## NSb2Sr4 (100) surface (I4/mmm), 7.5 Å film
r2SCAN+SOC results
remark: doubtful: it includes the strain energy of another functional's geometry
specific surface energy: 0.70 J/m^2

## AlCoTi2 (11-20) surface (R3m), 4.3 Å film
r2SCAN results
remark: doubtful
work function Φ: 3.64 eV

## CuTi4Zn (110) surface (P4/mmm), 10.3 Å film
PBEsol results
specific surface energy: 2.13 J/m^2

## V4MoAl (P4/mmm), Zn substituting for Al, 1 in 4
PBEsol results
energy of substitution: 0.51 eV

## MgSeTe3Zn3 (Pmm2), neutral magnesium self-interstitial (Mg(i)), 32-atom cell
PBEsol results
calculated largest energy gap near the Fermi level: 0.708 eV
calculated ε(lowest unoccupied) − ε(highest occupied): 0.708 eV

## N2W (Fd-3m), vanadium-on-tungsten substitution, 12.5% V
r2SCAN results
unit-cell edge length a: 8.469 angstrom
average distance from the dopant site to its 4 nearest neighbors: 1.787 angstrom
relative change in volume per atom: -1.207 %

## alpha-PbO2-type O2Sn (110) surface, 11.0 Å film
r2SCAN results
ionisation energy: 7.47 eV
experimental value: O2Sn (P42/mnm): ionisation energy = 8.6 eV

## Co2Sc3Zn (101) surface (P4/mmm), 5.9 Å film
MGGAC results
total magnetic moment per atom: 0.16 μB per atom

## SSe2Te2Zn5 (Cm)
r2SCAN0 results
calculated largest energy gap near the Fermi level: 2.945 eV
calculated ε(lowest unoccupied) − ε(highest occupied): 2.945 eV

## NOZr6 (P-31c), boron-on-oxygen substitution (B(O)), 1 in 4
LDA results
electronic density of states near the Fermi level (within about 0.4 eV): 0.806 states/eV per atom

## AuAg (Imma), (001) surface, 14.2 Å film
r2SCAN results
calculated electronic band gap: 0.00 eV

## Br5ClLiRbSn (P1)
HSE06 results
average distance from Br to its 2 nearest neighbors: 2.688 angstrom

## VW2GeSi5 (Fmm2)
PBEsol results
calculated electronic band gap: 0.00 eV

## Al3CuGa2Y3 (P31m), neutral yttrium on the aluminum site (Y(Al)), 27-atom cell
r2SCAN+SOC results
electronic density of states near the Fermi level (within about 0.4 eV): 0.424 states/eV per atom

## MgO8S2Sr (R-3), nitrogen-on-oxygen substitution (N(O)) (3-fold site), 1 in 24
BEEF-vdW results
net spin magnetic moment per cell: 1 μB
highest spin moment of any atom: 0.546 μB

## MgPd2Ga (P4/mmm), neutral Ga-on-Mg antisite, 32-atom cell, from the pure elements
HSE06 results
remark: doubtful: it includes the strain energy of another functional's geometry
E_form: 0.29 eV

## Nb12Sb3Ta (Pmmm)
WC results
electronic density of states near the Fermi level (within about 0.4 eV): 0.780 states/eV per atom

## CaFe4Si4Zr (P4/mmm), aluminum-on-silicon substitution (Al(Si)) (5-fold site), 1 in 16
PBEsol results
remark: doubtful: the cells may be in different spin or electronic states, so their differences needn't come from the stated change
electronic density of states near the Fermi level (within about 0.4 eV): 0.903 states/eV per atom
spin polarization near EF: -3.54 %
net spin magnetic moment per cell: 1.548 μB
highest spin moment of any atom: 0.964 μB

## Ti3Sn (I4/mmm)
r2SCAN results
unit-cell edge length a: 4.040 angstrom
lattice constant c: 8.794 angstrom
density ρ: 6.069 g/cm³
average nearest-neighbor distance: 2.857 angstrom
minimum nearest-neighbour distance: 2.857 angstrom
experimental value: Ti3Sn (P63/mmc): density = 6 g/cm³

## epsilon-Al8Fe5
PBEsol+DMFT results
maximum long-time d-shell magnetic moment in the paramagnetic phase: 1.309 μB
maximum short-time (τ = 0) d-shell moment: 2.053 μB

## Rb5Hg19 (I4/m), neutral Hg interstitial, 24-atom cell, Rb-rich
PET-OMat-S (machine-learned potential) results
E_form: 0.44 eV

## CaZn (Cmcm), neutral missing calcium atom (v(Ca)), 24-atom cell, Zn-rich
PET-OMat-S (machine-learned potential) results
E_form: 1.26 eV

## Co5Pd3 (P3m1)
r2SCAN results
total magnetic moment per atom: 1.30 μB per atom

## TiCuAgF8 (P3m1)
mBEEF results
remark: doubtful: the cell and its end members may not have kept one structure
ΔH_mix relative to TiAg2F8 (P-3m1) and TiCu2F8 (P-3m1): 13.93 meV per atom